[hybrid DFT (HSE06)] monoclinic Tl3InP2Bi2 in C2: ΔH_mix relative to In2PBi (I-42d) and Tl2PBi (I-42d) = 2.349 meV per atom